r²SCAN+rVV10 run on Os(0001) on C(0001) (graphite structure) (remark: this method failed its lab check) finished: equilibrium contact angle = 154 °
r²SCAN+rVV10 run on Pd(111) on TaN(001) (rock salt structure) (remark: this method failed its lab check) finished: equilibrium contact angle = 14 °
r²SCAN+rVV10 run on Ni(111)–rock salt-structured TaN(001) interface finished: equilibrium contact angle = 59 °, interfacial separation = 2.11 Å